Simulation summary

Task: estimate the HISS result for near-interfacial V_O defect containing 2 added F atoms, m-HfO₂(001) on a-SiO₂ (m-HfO₂ side of interface 1, defect-interface separation 1.5 Å) (remark: one site in one model; a lower state of another sort isn't counted; not checked against measurements).
Answer: passivation reaction energy (negative if exothermic) exchanging atoms with F2 molecules (Fermi level at mid-gap of monoclinic HfO2) -9.29 eV and passivation reaction energy (negative if exothermic) from 2 HF, releasing H2 (Fermi level at mid-gap of monoclinic HfO2) -3.21 eV